r²SCAN predicts that YAlCO in P63mc has a highest hole effective mass in any crystal direction of 3.37 m₀, a splitting between the top two valence bands at the VBM of 0.00 eV, a smallest energy separation to the next band among states near the valence band maximum of 0.00 eV and a magnitude of the exchange splitting of the valence band edge of 0.00 eV. PBEsol predicts that the (116) surface of Ta2Ru in I4/mmm has a surface energy per unit area of 2.88 J m⁻².